We ran DFT-PBEsol on monoclinic ordered PbZnSe$_{0.5}$S$_{0.5}$Te in Pm, no. 6 and found that its polycrystalline shear wave velocity is 1.675 km s⁻¹ and its Debye temperature derived from elastic moduli is 184.0 K.
We ran MACE-MPA-0 (machine-learned potential) on monoclinic potassium lanthanum terbium sulfide K$_3$LaTb$_2$S$_6$ in C2/m, no. 12 and found that its polycrystalline shear wave velocity is 2.505 km s⁻¹ and its Debye temperature derived from elastic moduli is 274.0 K.
We ran DFT-PBEsol on SnSi5 in C2/m and found that its polycrystalline shear wave velocity is 3.971 km s⁻¹ and its Debye temperature derived from elastic moduli is 467.0 K.
We ran optPBE-vdW on MgMoO4 in Cmcm and found that its polycrystalline shear wave velocity is 3.302 km s⁻¹ and its Debye temperature derived from elastic moduli is 457.7 K.
When KNaGe2H6 in Pm is calculated with PET-MAD-S 1.6 (machine-learned potential) (remark: doubtful: it relaxed to a cell whose proportions differ from the given one's by over 8%), the polycrystalline shear wave velocity is 1.437 km s⁻¹ and the Debye temperature derived from elastic moduli is 186.2 K.
When orthorhombic ordered Rb$_{0.25}$K$_{0.75}$CuO in Imm2, no. 44 is calculated with DFT-PBEsol, the polycrystalline shear wave velocity is 1.494 km s⁻¹ and the Debye temperature derived from elastic moduli is 180.2 K.
When orthorhombic potassium lithium tin telluride K$_2$Li$_2$SnTe$_4$ in C222, no. 21 is calculated with DFT-PBEsol, the polycrystalline shear wave velocity is 0.997 km s⁻¹ and the Debye temperature derived from elastic moduli is 103.5 K.
We ran DFT-PBEsol on monoclinic InAl$_2$NAs$_2$ in Cm, no. 8 and found that its polycrystalline shear wave velocity is 2.898 km s⁻¹ and its Debye temperature derived from elastic moduli is 359.8 K.
We ran DFT-HSE06 on hexagonal ordered Ba$_{0.75}$Sr$_{0.25}$GaSi in P-6m2, no. 187 and found that its polycrystalline shear wave velocity is 3.011 km s⁻¹ and its Debye temperature derived from elastic moduli is 333.1 K.
We ran PET-OMAD-S+D3(BJ) (machine-learned potential) on monoclinic Cu$_2$ZrSeS$_2$ in Cm, no. 8 and found that its polycrystalline shear wave velocity is 2.209 km s⁻¹ and its Debye temperature derived from elastic moduli is 282.1 K.
When monoclinic intermetallic TiTaCu$_2$ in P2/m, no. 10 is calculated with DFT-PBEsol, the polycrystalline shear wave velocity is 2.034 km s⁻¹ and the Debye temperature derived from elastic moduli is 280.5 K.
We ran DFT-r2SCAN on orthorhombic Al$_6$PAs$_4$Sb in Pmm2, no. 25 and found that its polycrystalline shear wave velocity is 3.459 km s⁻¹ and its Debye temperature derived from elastic moduli is 399.7 K.
We ran DFT-PBEsol on orthorhombic GePtS$_2$Se$_2$ in Imm2, no. 44 and found that its polycrystalline shear wave velocity is 2.264 km s⁻¹ and its Debye temperature derived from elastic moduli is 270.4 K.
When orthorhombic K$_4$Br$_2$IClF$_4$ in Amm2, no. 38 is calculated with DFT-PBEsol, the polycrystalline shear wave velocity is 1.370 km s⁻¹ and the Debye temperature derived from elastic moduli is 159.4 K.
We ran DFT-PBEsol on monoclinic cesium lithium thorium oxide Cs$_2$Li$_2$ThO$_4$ in C2/m, no. 12 and found that its polycrystalline shear wave velocity is 1.942 km s⁻¹ and its Debye temperature derived from elastic moduli is 251.3 K.
We ran MACE-MPA-0 (machine-learned potential) on triclinic CuAg$_3$Ge$_2$S$_4$Te$_2$ in P1, no. 1 and found that its polycrystalline shear wave velocity is 1.605 km s⁻¹ and its Debye temperature derived from elastic moduli is 184.5 K.